## Nd2O5S2Ti2 (space group I4/mmm, no. 139), Fe-on-Ti substitution
r²SCAN with HSE06 band edges results
remark: further charges may be stable; 4f levels left out
charge-state transition level (-/2-) referenced to the VBM: 1.50 eV
charge-state transition level (-/2-) under the CBM: 0.52 eV

## MnSn2NbO8 (space group Cmmm), (010) surface, ending in 2 O over MnSn2NbO4
r²SCAN+U results
Δz of surface O (positive away from the slab center): 0.05 angstrom

## praseodymium borate (space group Pnma, no. 62), Ge-on-B substitution, in the growth that favours it most
r²SCAN with HSE06 band edges results
remark: further charges may be stable
defect formation energy E^f for a mid-gap Fermi level: 2.64 eV

## sinoite (disilicon dinitride oxide), N antisite on the Si site, in the growth that favours it most
r²SCAN with HSE06 band edges results
defect formation energy E^f for a mid-gap Fermi level: 10.38 eV

## kermesite (antimony oxysulfide), (10-1) slab, S termination above S and 2 Sb, from the bulk band edges
r²SCAN+rVV10 results
electron affinity (EA): 3.9 eV

## HSe2Ta (space group R3m, no. 160)
r²SCAN+rVV10 results
cell volume per atom: 17 Å³/atom

## Rb2Se5(101) (space group P212121, no. 19), Se termination above Se, Se and RbSe, from the bulk band edges
r²SCAN+rVV10 results
ionisation energy: 4.7 eV

## As2V3(110) (space group P4/m, no. 83), half a layer of V termination above 2 As
DFT-r2SCAN results
work function Φ: 3.5 eV

## AlCa3N3 (space group P21/c, no. 14), Ca antisite on the Al site
r²SCAN with HSE06 band edges results
number of unpaired electrons in the +3 charge state: 2
number of unpaired electrons in the 0 charge state: 1
number of unpaired electrons in the -1 charge state: 0.00

## BVO (space group Pbcn, no. 60), O self-interstitial
r²SCAN with HSE06 band edges results
number of unpaired electrons in the +2 charge state: 2
number of unpaired electrons in the +1 charge state: 1
number of unpaired electrons in the 0 charge state: 0.00
number of unpaired electrons in the -2 charge state: 0.00

## Au3Bi4La3(110) (space group I-43d, no. 220), 2 Bi termination above LaAu, from the bulk band edges
r²SCAN+rVV10 results
ionisation energy: 4.8 eV

## BaCuSi(110) (space group P213, no. 198), half a layer of Ba termination above BaCuSi
DFT-r2SCAN results
work function Φ: 2.0 eV